Simulation summary

Task: estimate the r²SCAN result for ZnGa4Al15 (space group P4/mmm).
Answer: CIELAB lightness 96, CIE a* 0.00, b* value -1 and metric chroma C*_ab 1

Q: What does r²SCAN give for Ta6CrGa2 (space group P-62m)?
A: The CIELAB lightness is 78, the CIE a* is 1, the b* value is 3 and the metric chroma C*_ab is 3.

Q: What does r²SCAN give for Hf3Zn2 (space group P4/mmm)?
A: The CIELAB lightness is 78, the CIE a* is 0.00, the b* value is -1 and the metric chroma C*_ab is 1.

Task: estimate the r²SCAN result for cubic ReO3 (space group Pm-3m).
Answer: CIELAB lightness 77, CIE a* 32, b* value 71 and metric chroma C*_ab 77

Task: estimate the r²SCAN result for La3YMg4 (space group P4/mmm).
Answer: CIELAB lightness 80, CIE a* 6, b* value 0.00 and metric chroma C*_ab 6

Task: estimate the r²SCAN result for Mg2ZrGa (space group P4/mmm).
Answer: CIELAB lightness 76, CIE a* 1, b* value 2 and metric chroma C*_ab 2

Q: What does r²SCAN give for HfIrAl2 (space group Cmcm)?
A: The CIELAB lightness is 78, the CIE a* is -1, the b* value is 6 and the metric chroma C*_ab is 6.

Task: estimate the r2SCAN+rVV10 result for CsRb2Ag2Cl7 (space group I4/mmm).
Answer: CIELAB lightness 29, CIE a* 25, b* value 29 and metric chroma C*_ab 38

Q: What does r²SCAN give for Zr2Se3 (space group C2/m)?
A: The CIELAB lightness is 55, the CIE a* is 8, the b* value is -3 and the metric chroma C*_ab is 8.

Q: What does r²SCAN give for Hf6In5Sb (space group Cmmm)?
A: The CIELAB lightness is 77, the CIE a* is 0.00, the b* value is 3 and the metric chroma C*_ab is 3.

Q: What does r²SCAN give for Mg2Au8In (space group Immm)?
A: The CIELAB lightness is 90, the CIE a* is -1, the b* value is 6 and the metric chroma C*_ab is 6.

Q: What does r²SCAN give for PrSn3 (space group Pm-3m)?
A: The CIELAB lightness is 88, the CIE a* is 1, the b* value is 2 and the metric chroma C*_ab is 2.

Task: estimate the r²SCAN result for Sr2Ag5Zn12 (space group R-3m).
Answer: CIELAB lightness 88, CIE a* 1, b* value 3 and metric chroma C*_ab 3

Q: What does r²SCAN give for BaMgAg2 (space group Pmmn)?
A: The CIELAB lightness is 86, the CIE a* is 1, the b* value is 5 and the metric chroma C*_ab is 5.

Q: What does r2SCAN+rVV10 give for Ba3AuN (space group P21/m)?
A: The CIELAB lightness is 65, the CIE a* is -4, the b* value is 6 and the metric chroma C*_ab is 8.

Q: What does r²SCAN give for Zr2Ni2Sn (space group Cmmm)?
A: The CIELAB lightness is 77, the CIE a* is -1, the b* value is 1 and the metric chroma C*_ab is 1.

Task: estimate the r²SCAN result for CaNiAs2 (space group I-4m2).
Answer: CIELAB lightness 70, CIE a* -3, b* value -2 and metric chroma C*_ab 3

Q: What does r²SCAN give for Sr3Zn2In (space group P4/mmm)?
A: The CIELAB lightness is 83, the CIE a* is -1, the b* value is 1 and the metric chroma C*_ab is 1.

Q: What does r²SCAN give for PuGa2 (space group P6/mmm)?
A: The CIELAB lightness is 76, the CIE a* is 1, the b* value is -1 and the metric chroma C*_ab is 1.

Q: What does r²SCAN give for Zr2PdCu (space group P4/mmm)?
A: The CIELAB lightness is 79, the CIE a* is -2, the b* value is 20 and the metric chroma C*_ab is 21.

Q: What does r²SCAN give for Mg3Zn2Ga3 (space group Cmcm)?
A: The CIELAB lightness is 87, the CIE a* is -1, the b* value is -3 and the metric chroma C*_ab is 3.

Q: What does r²SCAN give for La2Pt4In3Sn (space group P-4m2)?
A: The CIELAB lightness is 78, the CIE a* is -1, the b* value is 13 and the metric chroma C*_ab is 13.

Task: estimate the r²SCAN result for LaPtIn (space group Pnma).
Answer: CIELAB lightness 75, CIE a* -1, b* value 1 and metric chroma C*_ab 1

Task: estimate the r2SCAN+rVV10 result for Rb2Sc2Sb2S (space group I4/mmm).
Answer: CIELAB lightness 65, CIE a* -4, b* value -5 and metric chroma C*_ab 6